r²SCAN predicts that Au at the Σ11 (113)[1-10] symmetric tilt grain boundary in fcc Cu (substituting for Cu 2.2 Å from the boundary plane, one solute atom per 0.85 nm²) (remark: this method missed its lab check) has an energy of the segregated solute minus that of the solute on a substitutional site in bulk Cu of -0.07 eV.